Calculated properties

Q: What does r2SCAN meta-GGA give for Hf2Co2Sn (Cmmm)?
A: The formation energy per atom is -0.34 eV atom⁻¹.

Task: estimate the r2SCAN+rVV10 result for C15H12ClNO5 (P-1, no. 2).
Answer: formation energy per atom -0.23 eV atom⁻¹

Q: What does r2SCAN meta-GGA give for Nb6WIr (Amm2)?
A: The formation energy per atom is -0.23 eV atom⁻¹.

Task: estimate the r2SCAN meta-GGA result for Na2Ca3PbO6 (C2/m, no. 12).
Answer: formation energy per atom -2.33 eV atom⁻¹

Task: estimate the r2SCAN meta-GGA result for BaLaZn4 (P6/mmm, no. 191).
Answer: formation energy per atom -0.32 eV atom⁻¹

Task: estimate the r2SCAN meta-GGA result for WRh2Pt (Ama2, no. 40).
Answer: formation energy per atom -0.27 eV atom⁻¹

Task: estimate the r2SCAN meta-GGA result for TiCrMnIr (F-43m).
Answer: formation energy per atom -0.52 eV atom⁻¹

Q: What does r2SCAN meta-GGA give for Ba3Mg3Ag8 (Immm)?
A: The formation energy per atom is -0.20 eV atom⁻¹.

Q: What does r2SCAN meta-GGA give for Bi25O38 (P1, no. 1)?
A: The formation energy per atom is -1.25 eV atom⁻¹.

Q: What does r2SCAN meta-GGA give for PbGd2O2 (I4/mmm, no. 139)?
A: The formation energy per atom is -2.72 eV atom⁻¹.

Task: estimate the r2SCAN+rVV10 result for C5H9N3O (P21/c).
Answer: formation energy per atom -0.18 eV atom⁻¹

Task: estimate the r2SCAN meta-GGA result for Ti6GaAl5 (P2/m, no. 10).
Answer: formation energy per atom -0.46 eV atom⁻¹

Task: estimate the r2SCAN+rVV10 result for C32H24N2O14Rh2 (P-1).
Answer: formation energy per atom -0.21 eV atom⁻¹

Task: estimate the r2SCAN meta-GGA result for Sr2Rh3Ir (R-3m, no. 166).
Answer: formation energy per atom -0.30 eV atom⁻¹

Q: What does r2SCAN meta-GGA give for PdAg2Au (P4/mmm, no. 123)?
A: The formation energy per atom is -0.12 eV atom⁻¹.

Task: estimate the r2SCAN+rVV10 result for Ba2CaYTe4 (P2/m, no. 10).
Answer: formation energy per atom -1.91 eV atom⁻¹

Task: estimate the r2SCAN meta-GGA result for Nb2NiRh2 (C2/m, no. 12).
Answer: formation energy per atom -0.34 eV atom⁻¹

Q: What does r2SCAN+rVV10 give for Sr3SbBr3 (Pm-3m, no. 221)?
A: The formation energy per atom is -2.02 eV atom⁻¹.

Task: estimate the r2SCAN meta-GGA result for Mg3Pt4In (I4/mmm, no. 139).
Answer: formation energy per atom -0.84 eV atom⁻¹

Q: What does r2SCAN meta-GGA give for AgIn2S4 (Fd-3m)?
A: The formation energy per atom is -0.51 eV atom⁻¹.

Task: estimate the r2SCAN meta-GGA result for KNi2S2 (I4/mmm, no. 139).
Answer: formation energy per atom -0.74 eV atom⁻¹

Q: What does r2SCAN+U give for SrPuCl4 (C2/c, no. 15)?
A: The formation energy per atom is -2.58 eV atom⁻¹.

Task: estimate the r2SCAN meta-GGA result for Ba2Cu2In (Cmmm, no. 65).
Answer: formation energy per atom -0.17 eV atom⁻¹

Task: estimate the r2SCAN meta-GGA result for MgRh2Zn2Ga2 (R-3m, no. 166).
Answer: formation energy per atom -0.47 eV atom⁻¹